First-principles data

r²SCAN run on HfSi₂Ta₂W (space group Fmm2) finished: lattice parameter a = 5.063 Å, unit cell dimension b = 8.751 Å, c = 8.728 Å
r²SCAN run on titanium disilicide (TiSi₂) (space group C2/c), Pd_Si (12-fold site), 1 in 20 finished: lattice parameter a = 3.552 Å, unit cell dimension b = 13.49 Å, c = 3.592 Å, average bond length at the dopant site (12 nearest neighbors) = 2.781 Å, atomic volume change ΔΩ/Ω0 = 1.175 %